Calculated properties

- ordered Ge0.25Si0.75 (P-4m2, tetragonal): OFR2 volume 20.5 A^3/atom
- ordered Mg0.5Cd0.5HOCl (P3m1, trigonal): HSE06 hybrid DFT theoretical minimum direct energy gap 4.549 eV, reciprocal of the direction-averaged inverse hole effective mass 1.154 mₑ
- MgTl2S4 (R-3m): r2SCAN+D3(BJ) crystallographic density D_x 5.416 g/cm^3, nearest-neighbor distance averaged over all atoms 2.506 Å, cell parameter a 3.949 Å, unit-cell parameter c 38.23 Å, average S-site bond length (first coordination sphere) 2.569 Å
- Cs4ZnP2 (R-3m, rhombohedral): GGA-PBEsol (remark: without LO-TO splitting) top zone-centre optical mode 409 cm-1
- BaSrYAsO6 (F-43m, cubic): r2SCAN meta-GGA (remark: doubtful) reciprocal of the direction-averaged inverse hole effective mass 1.414 mₑ
- zinc-blende CdSe (F-43m), -1% biaxial strain in the (110) plane: r2SCAN-L strain energy per atom 1.575 meV/atom, average in-plane stress (tensile positive) -0.672 GPa
- SrYAl4 (F-43m, cubic), -1% biaxial strain in the (110) plane: GGA-PBEsol volume 20.9 A^3/atom
- ordered Ga0.4Al0.6As0.6Sb0.4 (Imm2, orthorhombic): MACE-MPA-0+D3(BJ) (machine-learned potential) softest optical mode frequency at q = 0 (negative if unstable) 52.58 cm-1